DFT results

Q: What does LAK give for ScCu$_2$N$_2$I [P$\bar{6}$m2]?
A: The density of states within about 0.4 eV of the Fermi level is 0.741 states/eV per atom.

Q: What does rSCAN give for arsenic on the silicon site (site 1 of 3) in ordered Ge$_{0.125}$Si$_{0.875}$ [R3] (-1.5% equibiaxial strain in (0001) ∥ cubic {111}, replacing 1 in every 28)?
A: The density of states within about 0.4 eV of the Fermi level is 0.159 states/eV per atom.

Q: What does LDA give for SnSiGe2 [P3m1] (under +2% of biaxial strain in the (0001) plane)?
A: The density of states within about 0.4 eV of the Fermi level is 0.120 states/eV per atom.

Task: estimate the PBEsol result for TaWN$_2$ [P$\bar{6}$m2].
Answer: density of states within about 0.4 eV of the Fermi level 0.396 states/eV per atom

Q: What does r2SCAN give for BaIn$_4$ [I4/mmm]?
A: The density of states within about 0.4 eV of the Fermi level is 0.261 states/eV per atom.

Task: estimate the r2SCAN result for a neutral hafnium vacancy (site 1 of 4) in Hf$_4$N$_3$ [R3m] (28 atoms/cell).
Answer: density of states within about 0.4 eV of the Fermi level 0.357 states/eV per atom

Q: What does PBE give for Sn substituting for Ga in YGa2 [P6/mmm] (6.25% Sn)?
A: The density of states within about 0.4 eV of the Fermi level is 0.425 states/eV per atom.

Q: What does PBEsol give for iron on the cobalt site in HfCoNiSi$_2$ [I$\bar{4}$m2] (site fraction 1/5)?
A: The density of states within about 0.4 eV of the Fermi level is 0.649 states/eV per atom.

Task: estimate the PBE result for ordered Hf$_{0.5}$Zr$_{0.5}$ [P$\bar{6}$m2].
Answer: density of states within about 0.4 eV of the Fermi level 1.009 states/eV per atom

Task: estimate the PBE result for a neutral native aluminum interstitial in NiAl$_4$ [R$\bar{3}$m] (35 atoms/cell).
Answer: density of states within about 0.4 eV of the Fermi level 0.399 states/eV per atom

Task: estimate the RPBE result for Cu$_4$In$_3$Sn [Pmm2].
Answer: density of states within about 0.4 eV of the Fermi level 0.332 states/eV per atom

Task: estimate the PBEsol result for silicon on the phosphorus site in ordered InP$_{0.5}$Sb$_{0.5}$ [R3m] (doped with 25% silicon).
Answer: density of states within about 0.4 eV of the Fermi level 0.188 states/eV per atom

Task: estimate the AM05 result for a neutral ruthenium-on-copper antisite defect (next to 2 Cu and 6 Ru) in Ru$_3$Cu$_3$Al$_2$ [R$\bar{3}$m] (32 atoms/cell).
Answer: density of states within about 0.4 eV of the Fermi level 0.708 states/eV per atom

Task: estimate the r2SCAN+rVV10 result for NiAs-type NiSb.
Answer: density of states within about 0.4 eV of the Fermi level 0.474 states/eV per atom

Q: What does PBEsol give for oxygen on the carbon site in WC [Immm] (biaxial ε$_∥$ = -1.5% on (110), doping level 1/16)?
A: The density of states within about 0.4 eV of the Fermi level is 0.508 states/eV per atom.

Task: estimate the PBE result for RhCoAl$_2$ [P4/mmm].
Answer: density of states within about 0.4 eV of the Fermi level 0.357 states/eV per atom, spin polarisation near the Fermi level 17.71 % and largest spin moment on one atom 0.308 μB

Q: What does PBEsol give for Si substituting for As in Ag3AsO4 [P-43n] (1 in 4) (remark: doubtful)?
A: The density of states within about 0.4 eV of the Fermi level is 0.215 states/eV per atom.

Task: estimate the PBEsol result for Y$_3$BiSe$_4$ [Pm$\bar{3}$m].
Answer: density of states within about 0.4 eV of the Fermi level 0.507 states/eV per atom

Task: estimate the PBE result for a neutral nitrogen vacancy (next to 4 Nb and 2 Ti) in Ti$_2$NbN$_3$ [I4/mmm] (30 atoms/cell).
Answer: density of states within about 0.4 eV of the Fermi level 0.457 states/eV per atom

Task: estimate the PBE result for Hf substituting for Ti in TiTaMo4 [Amm2] (1 in 6).
Answer: density of states within about 0.4 eV of the Fermi level 0.710 states/eV per atom

Q: What does PBEsol give for ordered Sn$_{0.5}$Ge$_{0.125}$Si$_{0.375}$ [R3m] (with +1% equibiaxial strain applied parallel to (0001))?
A: The density of states within about 0.4 eV of the Fermi level is 0.193 states/eV per atom.

Task: estimate the optB88-vdW result for a neutral titanium-on-tungsten antisite defect in WTiO$_4$ [P$\bar{4}$2$_1$m] (24 atoms/cell).
Answer: density of states within about 0.4 eV of the Fermi level 0.431 states/eV per atom

Q: What does rev-vdW-DF2 give for a neutral tungsten-on-titanium antisite defect in WTiSe$_2$Te$_2$ [P$\bar{6}$m2] (24 atoms/cell)?
A: The density of states within about 0.4 eV of the Fermi level is 0.488 states/eV per atom.

Q: What does RPBE give for MoN [P6$_3$/mmc]?
A: The density of states within about 0.4 eV of the Fermi level is 0.418 states/eV per atom.